gaseous MoHF4 (name: tetrafluorohydridomolybdenum) was studied in PBE0-D3(BJ)//ωB97X-D3(BJ) (remark: not checked against measurements), where its vertical ionization energy equals 10.31 eV, its E(neutral) − E(anion) with both at the neutral equilibrium geometry equals 2.08 eV, its adiabatic electron affinity EA_ad equals 3.07 eV and its vertical detachment energy of the anion equals 3.73 eV.
Within B2GP-PLYP-D3(BJ)//ωB97X-D3(BJ), the electron-attachment-induced cleavage of vapor-phase Si(SiCl3)Cl into neutral Si(SiCl3) and the atomic chlorine anion (remark: not checked against measurements) is found to have a minimum energy thermochemically required for the reaction at 0 K of 0.67 eV.
Within ωB97X-D3(BJ), gaseous Pt(cod)⁺ (doublet, cation of: (1,5-cyclooctadiene)platinum) is found to have a shortest central atom–ligand distance d(Pt–C) of 2.165 Å and a longest Pt–C distance from the central atom to a ligand of 2.182 Å.
Ru replacing Ga in CuAu-ordered Ga0.5Al0.5As [P-4m2, #115] (alloy with an ordered atomic arrangement) was studied in r2SCAN with HSE06 band edges (remark: less sure for a partly filled d or f shell; a charge may not be stable), where its ε(-2/-1) − Ev equals 1.73 eV and its Ec − ε(-2/-1) equals 0.11 eV.
Within HSE06 on r2SCAN geometries, a Zn atom (bonded to 4 O; 2.70 Å from the defect) at an O vacancy (charge +2; the missing O was bonded to 3 Ga; nearest metals Ga at 2.0 Å, Ga at 2.1 Å, Ga at 2.2 Å, Zn at 2.7 Å and Zn at 3.1 Å) in amorphous indium gallium zinc oxide with an atomic ratio of In:Ga:Zn = 1:2:1 (remark: such values missed their lab check; a learned potential made the glass) is found to have a C_Q (e²qQ/h) of ⁶⁷Zn of 35.4 MHz.
Within CCSD(T)//PBE0-D3(BJ), the gas-phase reaction TiCp(OMe)3 → TiCp(OMe)2 + OMe (remark: not checked against measurements) is found to have a bond dissociation energy at 298 K (as an enthalpy) of 359.8 kJ mol⁻¹.
Within HSE06+D3(BJ)//r2SCAN+rVV10, a 4-atom Sb cluster on monolayer MoS2 (lowest form found, unreacted with the surface) (remark: the same calculation in r2SCAN+rVV10 missed its lab check) is found to have an Eb/n relative to isolated adatoms (positive = attractive) of 2.08 eV, a cohesive energy per atom of the adsorbed cluster, including its bonding to the surface, vs. free atoms (positive = bound) of 2.57 eV and a fragmentation energy into adsorbed clusters of 2 and 2 atoms of 3.27 eV.
Within PBE0-D3(BJ), gaseous InF3(SMe2) is found to have a shortest In–F bond distance between the central atom and a ligand of 1.950 Å, a longest In-F bond length, centre to ligand of 1.964 Å, an In-S bond length (central atom to ligand) of 2.594 Å, an intrinsic atomic orbital charge on the central In of 1.50 e and a q_Bader(In), central atom of 1.98 e.
Within optB88-vdW//rev-vdW-DF2, CH3CH2CH3 on Al-terminated γ-TiAl(110) (remark: the same calculation in rev-vdW-DF2 missed its lab check) is found to have a surface binding energy of the adsorbate, Eb (negative if bound) of -0.32 eV and an energy of formation from CH4(g) and H2(g) of 1.01 eV.
the reaction CH3NHCH* → CH3NHC* + H* on Ru(10-11) was studied in optB88-vdW//rev-vdW-DF2 (remark: not checked against measurements), where its ΔE of reaction with adsorbates at infinite separation equals -0.52 eV.
the gas-phase dissociation BMe2(OMe) → BMe2 + OCH3 was studied in r2SCAN-D4//ωB97X-D3(BJ) (remark: not checked against measurements), where its 0 K bond dissociation energy equals 5.47 eV.
The reaction Ga* + F* + Al(CH3)3(g) → Ga(CH3)* + AlF(CH3)2(g) at a top Ga atom (originally bonded to 3 F and 2 O) on fluorinated β-Ga2O3(010), with 11.6 F per nm² (1.37 nm² cell) was studied in ωB97M-V//r2SCAN+rVV10 (remark: not checked against measurements; the surface is metastable, as it has a lower form), where its reaction energy ΔE for taking up the ligand equals -1.11 eV.
A Ga atom (bonded to 4 O; 3.52 Å from the defect) at interstitial H (charge +1; as a hydroxyl; nearest metals In at 2.6 Å, Ga at 2.8 Å, In at 2.8 Å, Ga at 3.0 Å and Ga at 3.0 Å) in amorphous InGaO_x (In/Ga = 1/1) was studied in DFT (r2SCAN) (remark: such values missed their lab check; a learned potential made the glass), where its quadrupole interaction constant C_Q of the ⁷¹Ga nucleus equals 18.2 MHz and its quadrupole asymmetry parameter η equals 0.52.
the aqueous oxidation of the Si-Ge bond of SiH2(OH)-GeH3 (a cluster model of SiGe) by peracetic acid (3 further explicit waters, etchant at 1 mol/L, an alternative to the lowest path found, one-step oxidation) was studied in PBE0-D3(BJ)/SMD//B3LYP-D4 (remark: this method missed its lab check; ωB97M-V's barriers for Ge and SiGe are far above those from measured etch rates), where its ΔG‡(25 °C, largest rise from reactants or any earlier minimum) equals 83.3 kJ mol⁻¹.
Within DFT-PBEsol, cation-codoped polar orthorhombic Hf0.5Zr0.5O2 containing Ga (3.12% of cation sites) and Ta (3.12% of cation sites) (σ = 0, Hf15Zr15GaTaO64 SQS (one configuration), monodomain, direction 1 = longest axis, direction 3 = +P defined from the fluorite structure) (remark: not checked against measurements) is found to have a piezoelectric coefficient e33 of -1.53 C/m2, a piezoelectric coefficient e31 of -1.90 C/m2, a piezoelectric coefficient e32 of -1.69 C/m2, a piezoelectric coefficient e15 of -0.30 C/m2 and a piezoelectric coefficient e24 of 0.75 C/m2.
Within DFT (r2SCAN), one N atom replacing one O atom in a-InGaZnO4 at a reduced density of 4.75 g/cm³ (on O site, pre-defect bond distances to Zn/In/In = 2.06/2.07/2.09 Å) (remark: a learned potential made the glass; not checked against measurements, and a related check on crystals missed; a single hole may be bound too weakly; one site in one model) is found to have an effective correlation energy U_eff of 0.64 eV.
Within RPBE//rev-vdW-DF2, H* + RuCl2(CO)3* → HCl* + RuCl(CO)3* on Ru/Si-terminated CsCl-type RuSi(110) (remark: this method puts whole depositions too far uphill) is found to have a ΔE of reaction with adsorbates at infinite separation of 0.35 eV.
One impact of a neutral 5 eV H atom on adsorbate-free Cu(111) (θi = 0° from the normal, aim point 0.1 Å off the topmost Cu, impact parameter b = 0.10 Å (top Cu) and 1.36 Å (Cu, 2.1 Å deep), T_slab = 0 K, depth = 0 at the topmost host atom, positive downward) was studied in r2SCAN molecular dynamics (remark: the total energy wasn't well conserved; one trajectory, not a mean; leaves out the loss to the electrons, which may be larger), where its projectile KE after 0.3 fs equals 5.05 eV, its projectile KE after 2.2 fs equals 6.03 eV, its projectile KE after 4 fs equals 7.04 eV, its projectile KE after 6.2 fs equals 0.23 eV, its projectile KE after 6.5 fs equals 0.22 eV and its projectile KE after 8.5 fs equals 6.72 eV.
Within DD-r2SCAN, a missing Ga atom in CuAu-type In0.5Ga0.5As (ordered alloy, ground-state structure in each charge state) (remark: not checked against measurements) is found to have an Ω_rel for q = -2 with EF at the valence-band maximum of -12.0 Å³, a trace of the relaxation volume tensor for q = -2, EF at the CBM of -43.9 Å³, a dΔE_f/dε for (001) in-plane biaxial strain (positive in tension), q = -2, εF = 0 at the VBM of 79 meV/%, a min ∂E_form/∂ε for uniaxial stress along tetragonal [100], tension positive, minimum taken over orientations, charge state q = -2, εF = VBM of 30 meV/% and a formation energy change per unit tensile strain under uniaxial stress along [100] (tetragonal axes), highest value over orientations, q = -2, EF at the valence band maximum of 48 meV/%.
the dissociative attachment process e + WHF2 → F + WHF⁻ in the gas phase was studied in r2SCAN-D4//ωB97X-D3(BJ) (remark: not checked against measurements; a ground state's spin is unsure), where its minimum energy thermochemically required for the reaction at 0 K equals 4.97 eV.
Al(Me-amd)Cl2 adsorbed on Al/Co-terminated CoAl(110) (Me-amd: N,N'-dimethylacetamidinate) was studied in rev-vdW-DF2, where its smallest bond length between Al of the adsorbate and Co of the surface equals 2.28 Å, its minimum Al-Al bond length between adsorbate and surface equals 2.98 Å, its smallest bond length between N of the adsorbate and Al of the surface equals 2.03 Å, its smallest bond length between N of the adsorbate and Co of the surface equals 2.12 Å, its smallest bond length between Cl of the adsorbate and Co of the surface equals 2.43 Å and its intra-adsorbate Al–N bond length equals 1.98 Å.
Within unimolecular rate theory on PBE0-D3(BJ), gaseous CH3CCN(CH3)CH3 (10 Pa diluted in 100 Pa N2) (remark: the same calculation in ωB97M-V missed its lab check on main-group rates; faster routes may be missing) is found to have a log10 of an upper bound on the total one-step unimolecular decomposition rate in s⁻¹ at 100 °C of -17.0, a log10 of an upper bound on the total one-step unimolecular decomposition rate in s⁻¹ at 200 °C of -9.3, a log10 of an upper bound on the total one-step unimolecular decomposition rate in s⁻¹ at 300 °C of -4.4, a log10 of an upper bound on the total one-step unimolecular decomposition rate in s⁻¹ at 400 °C of -0.9 and a temperature at which the upper bound on the total single-step unimolecular decomposition rate constant reaches 0.01 s⁻¹ of 365 °C.
a free-standing ZrO2 slab (parent phase: polar orthorhombic Pca21, orientation: (110), cation layers: 8) (bulk P along [001], NH3 surface density of 1 per 37 Å² on each of the two faces) was studied in PBEsol on r2SCAN+rVV10 geometries (remark: not checked against measurements; sensitive to the arrangement of H), where its absolute vacuum-level difference between the two surfaces equals 0.00 eV.
Within r2SCAN+rVV10, an unsupported w-ZnO(0001) film (P6_3mc, 3 cation layers) (bare, faces named by its polarization as cut) (remark: not checked against measurements; the film left that phase as it relaxed, and what it became depends on the search) is found to have an average cation Bader charge in cation layer 1 (counted from the positive polar surface) of 1.27 e, an average cation Bader charge in cation layer 2 (counted from the positive polar surface) of 1.28 e and an average cation Bader charge in cation layer 3 (counted from the positive polar surface) of 1.27 e.